Simulation summary

- amorphous ternary oxide containing gallium and zinc in a mole ratio of 1 to 5, Zn atom (with a share of the trapped electrons; neighbours O at 1.99, 2.02 and 2.31 Å; nearest metal Zn at 2.42 Å; 3.27 Å from the defect) at interstitial H (charge -1; as a hydroxyl; nearest metals Zn at 2.5 Å, Zn at 2.5 Å, Zn at 3.3 Å, Zn at 3.4 Å and Zn at 3.6 Å): r²SCAN (remark: such values missed their lab check; a learned potential made the glass; it may ionize in a larger cell; metals trap two of the electrons, and in HSE06 such forms are almost never as stable as charge +1) C_Q (e²qQ/h) of ⁶⁷Zn 21.9 MHz, ηQ 0.17
- amorphous ternary oxide containing gallium and zinc in a mole ratio of 1 to 2, Zn atom (neighbours O at 1.85, 1.90 and 1.95 Å; nearest metal Zn at 2.87 Å; 2.6 Å from the defect) at an O vacancy (charge +2; the missing O was bonded to 2 Ga and 2 Zn; nearest metals Zn at 2.1 Å, Ga at 2.2 Å, Ga at 2.5 Å, Zn at 2.6 Å and Zn at 3.1 Å): LAK on r2SCAN geometries (remark: such values missed their lab check; a learned potential made the glass; includes a lasting rearrangement of the glass) C_Q (e²qQ/h) of ⁶⁷Zn 51.3 MHz, ηQ 0.63